Formula & System & Method & Remark & Core-level C 1s binding-energy shift (relative to C bonded to 3 H and O in gaseous Si(nPr)(OMe)3) [eV] \\
\hline
amorphous SiO2 with 4.1 OH per nm² & C atom (in C4H10OSi; bonded to 3 H and O) of the adsorbed product of the step O-H* + O-Si(nPr)(OMe)2* → (O)2Si(nPr)(OMe)* + MeOH (earlier: Si(nPr)(OMe)3 binds at O-H and loses OMe as MeOH), coverage 0.69 per nm² & HSE06 ΔSCF on r²SCAN+rVV10 geometries & not checked against measurements; one small patch, and a learned potential made the glass; the surface is metastable, as it has a lower form; the product may have lower forms & 0.20 \\